DFT results

Task: estimate the r2SCAN+rVV10 result for chalcopyrite MgSiSb2.
Answer: energy of formation -0.10 eV/atom

Task: estimate the r²SCAN result for the (111) surface of MoZn (Fd-3m).
Answer: work function 4.63 eV

Q: What does r2SCAN+U give for wolframite nickel tungstate?
A: The lowest optical vibration at Γ is 99 cm⁻¹.

Task: estimate the r2SCAN, against HSE06's band edges result for interstitial hydrogen (H_i) in Bi2O2S (bismuth oxysulfide) (Pnnm).
Answer: formation energy of interstitial H⁺ at the valence-band top -0.40 eV

Q: What does r2SCAN+U give for NiAs2O4 (P42/mbc)?
A: The volume is 13.8 Å³/atom.

Q: What does r²SCAN give for MnSrLi3N3 (R-3)?
A: The density is 3.67 g/cm³, the energy above competing phases is -18 meV/atom and the cohesive energy is 3.78 eV/atom.

Q: What does r²SCAN give for PtSc2Ge (P21/m)?
A: The volume is 19.1 Å³/atom.

Q: What does r²SCAN give for pyrite-type platinum pernitride?
A: The electrons' distance to the next band at their edge is 0.53 eV, the holes' least distance to the next band, among the states near their edge is 0.00 eV, the hole mass in the lightest direction is 0.31 mₑ, the hole mass in the heaviest direction is 0.31 mₑ, the distance from the holes' edge to the other spin's is 0.00 eV and the holes' distance to the next band at their edge is 0.01 eV.

Task: estimate the r2SCAN+U result for FeCrP2O8 (P21/m).
Answer: bulk modulus 76 GPa

Q: What does r2SCAN+rVV10 give for Sc3SbTe2 (Cmcm)?
A: The net moment is 0.00 μB/atom.

Q: What does r²SCAN give for Co3Ga4 (R-3m)?
A: The energy of formation is -0.16 eV/atom.

Task: estimate the r²SCAN result for SnZnPt (F-43m).
Answer: energy of formation -0.49 eV/atom

Task: estimate the r²SCAN result for the (010) surface of NaTlBaO3 (Cc).
Answer: surface energy 1.01 J/m2

Q: What does GGA-PBEsol give for FeScSi (Pnma)?
A: The shear modulus is 66 GPa and the Young's modulus is 173 GPa.

Q: What does HSE give for Ca2MoO5 (C2)?
A: The computed band gap is 4.40 eV.

Task: estimate the r²SCAN result for TiZr2C3 (P-3m1).
Answer: energy of formation -0.94 eV/atom

Q: What does r2SCAN+rVV10 give for NbLaGe3 (P63/mmc)?
A: The density is 7.25 g/cm³, the energy above competing phases is -26 meV/atom, the cohesive energy is 5.33 eV/atom and the states at Fermi level is 0.51 per eV per atom.

Task: estimate the r2SCAN+rVV10 result for HgAg2GeTeSe3 (Cm).
Answer: density 6.53 g/cm³, energy above competing phases 30 meV/atom and cohesive energy 2.90 eV/atom

Q: What does r²SCAN give for the (111) surface of Cu4MgSr (F-43m)?
A: The surface energy is 0.83 J/m2.

Task: estimate the DD-RSH-CAM with spin-orbit coupling result for TlO2H (Pnma).
Answer: computed excess of the least direct gap over the band gap by DD-RSH-CAM 0.00 eV

Task: estimate the HSEsol result for Sr3HgGa8Se16O48 (P1).
Answer: volume 13.2 Å³/atom

Task: estimate the r²SCAN result for In2Cd9Ba3 (Immm).
Answer: bulk modulus 38 GPa

Task: estimate the HSE result for Ca7AlRu16O48 (Cm).
Answer: computed band gap 0.65 eV

Task: estimate the HSE result for ZnInAsS (R3m).
Answer: computed band gap 0.92 eV